PBE run on indium antimonide, (110) facet, thickness t = 9.2 Å finished: surface energy γ = 0.38 J/m^2
PBE run on beta-sodium disulfide, (112̄0) facet, thickness t = 4.5 Å (remark: doubtful: it includes the strain energy of another functional's geometry) finished: surface energy γ = 0.38 J/m^2
RPBE run on CdZnF₄ (Cmmm), (010) facet, thickness t = 14.0 Å (remark: doubtful: it includes the strain energy of another functional's geometry) finished: surface energy γ = 0.21 J/m^2
PBEsol run on tungsten mononitride (P6₃mc), (101̄0) facet, thickness t = 7.5 Å finished: surface energy γ = 1.62 J/m^2
PBEsol run on MnP-type palladium monogermanide (Pnma), (010) facet, thickness t = 3.5 Å finished: surface energy γ = 1.17 J/m^2
PBE run on Pd2GeSi (Pmn21), (100) surface, 3.5 Å film finished: surface energy γ = 1.02 J/m^2
PBEsol run on BaSnS₂ (P2₁/c), (010) facet, thickness t = 6.0 Å finished: surface energy γ = 0.23 J/m^2
PBE run on FeNiB₂ (Pmn2₁), (100) facet, thickness t = 6.1 Å (remark: doubtful) finished: surface energy γ = 2.98 J/m^2